Calculated properties

the aqueous conversion of [Ta(SO4)2(OH)(H2O)3] (dodecahedral, singlet, ligand bound by 4 sulfuryl O) to [Ta(SO4)2(OH)(H2O)4] (pentagonal bipyramidal, singlet, ligand bound by 2 sulfuryl O), balanced by liquid water; ligand, in any protonation state: sulfate; LC-ωPBE-D3(BJ)/SMD//B3LYP-D4 with no outer waters (remark: not checked against measurements); standard Gibbs energy change at 25 °C 8.8 kJ/mol
the aqueous conversion of [Fe(C2H6O7P2)(OH)(H2O)3] (octahedral, sextet, ligand bound by 2 phosphoryl O, protonated at alcohol O and phosphoryl O ×2) to [Fe(C2H6O7P2)(OH)(H2O)2] (octahedral, sextet, ligand bound by 1 alcohol OH and 2 phosphoryl O, protonated at coordinated alcohol O and phosphoryl O ×2), balanced by liquid water; ligand, in any protonation state: 1-hydroxyethane-1,1-diphosphonate; ωB97M-V/SMD//B3LYP-D4 with no outer waters (remark: not checked against measurements); standard Gibbs energy change at 25 °C 3.0 kJ/mol
the aqueous conversion of [Ti(SO4)(H2O)5]²⁺ (pentagonal bipyramidal, singlet, ligand bound by 2 sulfuryl O) to [Ti(HSO4)(OH)(H2O)4]²⁺ (octahedral, singlet, ligand bound by 1 sulfuryl O, protonated at sulfuryl O), balanced by liquid water; ligand, in any protonation state: sulfate; LC-ωPBE-D3(BJ)/SMD//B3LYP-D4 with no outer waters (remark: not checked against measurements); standard Gibbs energy change at 25 °C -9.5 kJ/mol
aqueous conversion of [ScF3(H2O)3] (octahedral, singlet) to [ScF3(H2O)4] (pentagonal bipyramidal, singlet), balancing H2O in the liquid state; ωB97M-V/SMD//B3LYP-D4 with no outer waters (remark: not checked against measurements); standard Gibbs energy change at 25 °C 25.7 kJ/mol
the aqueous conversion of [ScF2(H2O)4]⁺ (octahedral, singlet) to [ScF2(H2O)5]⁺ (pentagonal bipyramidal, singlet), balanced by liquid water; ωB97M-V/SMD//B3LYP-D4 with no outer waters (remark: not checked against measurements); standard Gibbs energy change at 25 °C 18.1 kJ/mol
aqueous conversion of [Ta(C5H7O2)(OH)4] (octahedral, singlet, ligand bound by 2 carbonyl O) to [TaO(C5H7O2)(OH)2] (square pyramidal, singlet, ligand bound by 2 carbonyl O), balanced by liquid water; ligand, in any protonation state: acetylacetonate; r²SCAN-D4/SMD//B3LYP-D4 with no outer waters (remark: not checked against measurements); standard Gibbs energy change at 25 °C 26.5 kJ/mol
aqueous conversion of [Cu(H2O)4]⁺ (tetrahedral, singlet) to [Cu(H2O)2]⁺ (linear, singlet), balancing H2O in the liquid state; LC-ωPBE-D3(BJ)/SMD//B3LYP-D4 with no outer waters (remark: not checked against measurements); standard Gibbs energy change at 25 °C -6.2 kJ/mol
aqueous conversion of [Cu(C2H3N3)(OH)] (linear, singlet, ligand bound by 1 ring N, protonated at ring N) to [Cu(C2H2N3)(H2O)] (linear, singlet, ligand bound by 1 ring N), balanced by liquid water; ligand, in any protonation state: 1,2,4-triazole; r²SCAN-D4/SMD//B3LYP-D4 with no outer waters (remark: not checked against measurements); standard Gibbs energy change at 25 °C 5.9 kJ/mol
the aqueous conversion of [Ni(C4H4O6)(H2O)5] (octahedral, triplet, ligand bound by 1 carboxyl O, protonated at alcohol O ×2) to [Ni(C4H4O6)(H2O)4] (octahedral, triplet, ligand bound by 2 carboxyl O, protonated at alcohol O ×2), balanced by liquid water; ligand, in any protonation state: L-tartrate; PBE0-D3(BJ)/SMD//B3LYP-D4 with no outer waters (remark: not checked against measurements); standard Gibbs energy change at 25 °C 9.6 kJ/mol
the aqueous conversion of [Cu(C3H4N2)(H2O)2]⁺ (distorted T-shaped, singlet, ligand bound by 1 ring N, protonated at ring N) to [Cu(C3H4N2)(H2O)3]⁺ (tetrahedral, singlet, ligand bound by 1 ring N, protonated at ring N), balanced by liquid water; ligand, in any protonation state: imidazole; LC-ωPBE-D3(BJ)/SMD//B3LYP-D4 with no outer waters (remark: not checked against measurements); standard Gibbs energy change at 25 °C 12.8 kJ/mol
the aqueous conversion of [Cu(C6H12NO4)(H2O)] (roughly tetrahedral, singlet, ligand bound by 1 alcohol OH, 1 amine N and 1 carboxyl O, protonated at alcohol O and coordinated alcohol O) to [Cu(C6H12NO4)] (seesaw, singlet, ligand bound by 2 alcohol OH, 1 amine N and 1 carboxyl O, protonated at coordinated alcohol O ×2), balanced by liquid water; ligand, in any protonation state: bicinate; PBE0-D3(BJ)/SMD//B3LYP-D4 with no outer waters (remark: not checked against measurements); standard Gibbs energy change at 25 °C 17.6 kJ/mol
aqueous conversion of [HfCl3(H2O)5]⁺ (dodecahedral, singlet) to [HfCl3(H2O)3]⁺ (octahedral, singlet), balancing H2O in the liquid state; ωB97M-V/SMD//B3LYP-D4 with no outer waters (remark: not checked against measurements); standard Gibbs energy change at 25 °C -6.4 kJ/mol
aqueous conversion of [Zn(NO3)2(H2O)4] (octahedral, singlet, ligand bound by 2 O) to [Zn(NO3)2(H2O)3] (octahedral, singlet, ligand bound by 3 O), balanced by liquid water; ligand, in any protonation state: nitrate; PBE0-D3(BJ)/SMD//B3LYP-D4 with no outer waters (remark: not checked against measurements); standard Gibbs energy change at 25 °C 0.5 kJ/mol
aqueous conversion of [La(C5H7O2)(H2O)7]²⁺ (tricapped trigonal prismatic, singlet, ligand bound by 2 carbonyl O) to [La(C5H7O2)(H2O)6]²⁺ (square antiprismatic, singlet, ligand bound by 2 carbonyl O), balanced by liquid water; ligand, in any protonation state: acetylacetonate; ωB97M-V/SMD//B3LYP-D4 with no outer waters (remark: not checked against measurements); standard Gibbs energy change at 25 °C 0.5 kJ/mol
aqueous conversion of [Ca(NO3)(H2O)6]⁺ (distorted dodecahedral, singlet, ligand bound by 2 O) to [Ca(NO3)(H2O)5]⁺ (pentagonal bipyramidal, singlet, ligand bound by 2 O), balanced by liquid water; ligand, in any protonation state: nitrate; r²SCAN-D4/SMD//B3LYP-D4 with no outer waters (remark: not checked against measurements); standard Gibbs energy change at 25 °C -0.4 kJ/mol
aqueous conversion of [Cu(NO2)(H2O)3] (roughly tetrahedral, singlet, ligand bound by 1 N) to [Cu(NO2)(H2O)] (linear, singlet, ligand bound by 1 N), balanced by liquid water; ligand, in any protonation state: nitrite; ωB97M-V/SMD//B3LYP-D4 with no outer waters (remark: not checked against measurements); standard Gibbs energy change at 25 °C -6.1 kJ/mol
aqueous conversion of [Sn(SO4)(OH)2(H2O)3] (octahedral, singlet, ligand bound by 1 sulfuryl O) to [Sn(SO4)(OH)2(H2O)2] (octahedral, singlet, ligand bound by 2 sulfuryl O), balanced by liquid water; ligand, in any protonation state: sulfate; LC-ωPBE-D3(BJ)/SMD//B3LYP-D4 with no outer waters (remark: not checked against measurements); standard Gibbs energy change at 25 °C 11.4 kJ/mol
the aqueous conversion of [ScCl(OH)(H2O)4]⁺ (octahedral, singlet) to [ScCl(OH)(H2O)5]⁺ (pentagonal bipyramidal, singlet), balanced by liquid water; ωB97M-V/SMD//B3LYP-D4 with no outer waters (remark: not checked against measurements); standard Gibbs energy change at 25 °C 16.6 kJ/mol
aqueous conversion of [Al(C7H4O3)(H2O)4]⁺ (octahedral, singlet, ligand bound by 1 carboxyl O and 1 phenolic O) to [Al(C7H5O3)(OH)(H2O)3]⁺ (octahedral, singlet, ligand bound by 1 carboxyl O and 1 phenolic O, protonated at carboxyl O), balanced by liquid water; ligand, in any protonation state: salicylate; LC-ωPBE-D3(BJ)/SMD//B3LYP-D4 with no outer waters (remark: not checked against measurements); standard Gibbs energy change at 25 °C 21.3 kJ/mol
aqueous conversion of [Ni(NH3)2(OH)(H2O)3]⁺ (octahedral, triplet) to [Ni(NH3)2(OH)(H2O)]⁺ (square planar, singlet), balancing H2O in the liquid state; ωB97M-V/SMD//B3LYP-D4 with no outer waters (remark: not checked against measurements); standard Gibbs energy change at 25 °C 48.2 kJ/mol
aqueous conversion of [Ti(HCO3)(OH)3(H2O)2] (distorted octahedral, singlet, ligand bound by 1 O, protonated at O) to [TiO(HCO3)(OH)(H2O)2] (square pyramidal, singlet, ligand bound by 1 O, protonated at O), balanced by liquid water; ligand, in any protonation state: carbonate; r²SCAN-D4/SMD//B3LYP-D4 with no outer waters (remark: not checked against measurements); standard Gibbs energy change at 25 °C 17.8 kJ/mol
aqueous conversion of [Zn(NH3)2(H2O)4]²⁺ (octahedral, singlet) to [Zn(NH3)2(H2O)3]²⁺ (trigonal bipyramidal, singlet), balancing H2O in the liquid state; r²SCAN-D4/SMD//B3LYP-D4 with no outer waters (remark: not checked against measurements); standard Gibbs energy change at 25 °C -5.0 kJ/mol
the aqueous conversion of [Zn(OH)2(H2O)3] (trigonal bipyramidal, singlet) to [Zn(OH)2(H2O)4] (octahedral, singlet), balanced by liquid water; ωB97M-V/SMD//B3LYP-D4 with 12 explicit outer waters and a learned potential's vibrations (remark: not checked against measurements; unsure by about 10 kJ/mol); standard Gibbs energy change at 25 °C 17.0 kJ/mol
aqueous conversion of [TiF3(OH)2]⁻ (trigonal bipyramidal, singlet) to [TiOF3(H2O)]⁻ (square pyramidal, singlet), balancing H2O in the liquid state; LC-ωPBE-D3(BJ)/SMD//B3LYP-D4 with no outer waters (remark: not checked against measurements); standard Gibbs energy change at 25 °C -2.2 kJ/mol
aqueous conversion of [Ru(C2H4NO2)(H2O)4]²⁺ (octahedral, doublet, ligand bound by 1 amine N and 1 carboxyl O) to [Ru(C2H5NO2)(OH)(H2O)4]²⁺ (octahedral, doublet, ligand bound by 1 carboxyl O, protonated at amine N), balanced by liquid water; ligand, in any protonation state: glycinate; r²SCAN-D4/SMD//B3LYP-D4 with no outer waters (remark: not checked against measurements); standard Gibbs energy change at 25 °C 15.2 kJ/mol
aqueous conversion of [Zn(NH3)2(OH)(H2O)2]⁺ (trigonal bipyramidal, singlet) to [Zn(NH3)2(OH)(H2O)]⁺ (tetrahedral, singlet), balancing H2O in the liquid state; ωB97M-V/SMD//B3LYP-D4 with no outer waters (remark: not checked against measurements); standard Gibbs energy change at 25 °C -6.5 kJ/mol
aqueous reaction [HfF3(OH)2(H2O)]⁻ (OC-6, S = 0) → [HfF3(OH)2]⁻ (TBPY-5, S = 0), balancing H2O in the liquid state; r²SCAN-D4/SMD//B3LYP-D4 with no outer waters (remark: not checked against measurements); standard Gibbs energy change at 25 °C 16.9 kJ/mol
aqueous conversion of [Zn(NCS)(H2O)5]⁺ (octahedral, singlet, ligand bound by 1 N) to [Zn(NCS)(H2O)4]⁺ (trigonal bipyramidal, singlet, ligand bound by 1 N), balanced by liquid water; ligand, in any protonation state: thiocyanate; PBE0-D3(BJ)/SMD//B3LYP-D4 with no outer waters (remark: not checked against measurements); standard Gibbs energy change at 25 °C -0.6 kJ/mol
the aqueous conversion of [Ru(C5H8NO2)(H2O)4]²⁺ (octahedral, doublet, ligand bound by 1 amine N and 1 carboxyl O) to [Ru(C5H9NO2)(OH)(H2O)4]²⁺ (octahedral, doublet, ligand bound by 1 carboxyl O, protonated at amine N), balanced by liquid water; ligand, in any protonation state: L-prolinate; PBE0-D3(BJ)/SMD//B3LYP-D4 with no outer waters (remark: not checked against measurements); standard Gibbs energy change at 25 °C 16.4 kJ/mol
aqueous conversion of [Ce(H2PO4)(OH)(H2O)6]²⁺ (dodecahedral, singlet, ligand bound by 1 phosphoryl O, protonated at phosphoryl O ×2) to [Ce(H2PO4)(OH)(H2O)5]²⁺ (square antiprismatic, singlet, ligand bound by 2 phosphoryl O, protonated at phosphoryl O ×2), balanced by liquid water; ligand, in any protonation state: phosphate; PBE0-D3(BJ)/SMD//B3LYP-D4 with no outer waters (remark: not checked against measurements); standard Gibbs energy change at 25 °C 2.6 kJ/mol
the aqueous conversion of [VO(O2)(OH)(H2O)2] (trigonal prismatic, singlet, ligand bound by 2 O) to [VO(HO2)(OH)2] (tetrahedral, singlet, ligand bound by 1 O, protonated at O), balanced by liquid water; ligand, in any protonation state: peroxide; ωB97M-V/SMD//B3LYP-D4 with 12 explicit outer waters and a learned potential's vibrations (remark: not checked against measurements; unsure by about 10 kJ/mol); standard Gibbs energy change at 25 °C 25.0 kJ/mol
aqueous conversion of [In(C6H4O2)(H2O)4]⁺ (octahedral, singlet, ligand bound by 2 phenolic O) to [In(C6H5O2)(OH)(H2O)3]⁺ (octahedral, singlet, ligand bound by 1 phenolic O and 1 phenolic OH, protonated at coordinated phenolic O), balanced by liquid water; ligand, in any protonation state: catecholate; LC-ωPBE-D3(BJ)/SMD//B3LYP-D4 with no outer waters (remark: not checked against measurements); standard Gibbs energy change at 25 °C 18.3 kJ/mol